DFT results

Calculations on 4H-SiC [P63mc] (started as P63mc (form 1)) with GFN1-xTB (tight binding) yield a total energy with respect to the P3m1 structure of -468.4 meV atom⁻¹.